Computed values

clean (111) facet of bixbyite-structured Y$_{2}$O$_{3}$; PBEsol ΔSCF on r²SCAN+rVV10 geometries (remark: its lab check passed, but had no case like this; its calibration, in a metal, may not carry over); core-level Y 3d5/2 binding energy (interior line, about 4 Å deep, from the vacuum level, calibrated to one measured line): 160.67 eV